{"formula": "In4GaP3As2", "sg": "R3m", "xc": "PBEsol", "remark": "without LO-TO splitting", "highest-frequency Γ mode without LO–TO splitting [1/cm]": 326}